Computed values

GGA-PBEsol predicts that AlYN$_2$ in R$\bar{3}$m has a hole eff. mass (directional harmonic avg.) of 0.449 m_0.